Calculated properties

Q: What does LDA give for Cs2RuI6 (Fm-3m)?
A: The DOS near E<sub>F</sub> (about ±0.2 eV) is 0.944 states/eV per atom, the spin polarization P close to the Fermi level is -75.86 % and the maximum local spin moment is 1.312 μ_B.

Task: estimate the PBEsol result for lanthanum ruthenium platinum silicide (LaRuPtSi<sub>2</sub>) (P4/nmm, #129).
Answer: DOS near E<sub>F</sub> (about ±0.2 eV) 0.429 states/eV per atom, polycrystalline shear modulus in the Voigt-Reuss-Hill approximation 66.50 GPa, Hill Young's modulus E<sub>H</sub> 175.1 GPa, elastic tensor component C<sub>11</sub> 267.2 GPa, elastic tensor component C<sub>12</sub> 113.2 GPa and elastic tensor component C<sub>13</sub> 113.6 GPa